Computed values

DFT (r2SCAN) gives Tl2Cu3RuF12 (space group C2/m, monoclinic) a site moments (Ru) of 1.18 μB.
DFT (r2SCAN) gives CePd2Al2 (space group P4/nmm, tetragonal) a site moments (Ce) of 1.01 μB.
r²SCAN+rVV10 predicts that NaUSn2S6 (space group R3, rhombohedral) has a site moments (U) of 1.24 μB.
r²SCAN+rVV10 gives BaPtBi (space group P6_3/mmc, hexagonal) a site moments (Pt) of 0.09 μB and a site moments (Bi) of 0.04 μB.
r²SCAN+rVV10 gives LaPu2I6 (space group C2/m, monoclinic) a site moments (La) of -0.08 μB and a site moments (Pu) of 5.46 μB.
r²SCAN+U gives K2CuUCl8 (space group P2/m, monoclinic) a site moments (Cu) of -0.17 μB and a site moments (U) of 1.30 μB.
DFT (r2SCAN) predicts that CsPuIrO6 (space group C2/m) has a site moments (Ir) of -0.36 μB.
r²SCAN+U predicts that CsScVF6 (space group Imma, orthorhombic) has a site moments (V) of 2.25 μB.
r²SCAN+U gives Ni2CrSnO6 (space group R3, rhombohedral) a site moments (Cr) of 2.29 μB.
DFT (r2SCAN) gives RhPd6Cu (space group P4/mmm, tetragonal) a site moments (Rh) of 1.25 μB.
DFT (r2SCAN) gives ZrCo2Ni (space group P4/mmm, tetragonal) a site moments (Zr) of -0.27 μB, a site moments (Co) of 1.29 μB and a site moments (Ni) of -0.05 μB.
DFT (r2SCAN) gives VCo2Pt6 (space group Fmmm, orthorhombic) a site moments (V) of -1.08 μB and a site moments (Co) of 2.12 μB.
DFT (r2SCAN) predicts that La5Ge2Bi (space group I4/mcm, tetragonal) has a site moments (Ge) of -0.06 μB and a site moments (Bi) of -0.04 μB.
r²SCAN+U+rVV10 gives KCrSn2Br8 (space group P-1) a site moments (Cr) of 2.89 μB.
DFT (r2SCAN) predicts that Ni5IrPt6 (space group Immm, orthorhombic) has a site moments (Ir) of 0.65 μB.
r²SCAN+U predicts that CsCr3F9 (space group P6/mmm, hexagonal) has a site moments (Cr) of 2.71 μB.